DFT results

Within r²SCAN, Mg3Pd2Hg3 [P-62m] is found to have a mean interband ε2 from 800 to 2500 nm of 64.
Within r²SCAN, BaCu3Ga2 [Cmcm, no. 63] is found to have an electrons per atom (filled shells, Ba 5p) of 6.0, a band centre from the Fermi level (filled shells, Ba 5p) of -13.76 eV, an electrons per atom (filled shells, Cu 3d) of 9.7, a band centre from the Fermi level (filled shells, Cu 3d) of -3.17 eV, an electrons per atom (filled shells, Ga 4s) of 1.3 and a band centre from the Fermi level (filled shells, Ga 4s) of -6.84 eV.